First-principles data

low-density amorphous InGaZnO4 (4.75 g/cm³), In atom (bonded to 6 O at 2.07 to 2.31 Å), undefected host, quenched structure no. 5
functional: DFT-r2SCAN
remark: such values missed their lab check, which had only other elements; a learned potential made the glass
quadrupole coupling constant C_Q of ¹¹⁵In: 220 MHz
quadrupole asymmetry parameter η: 0.59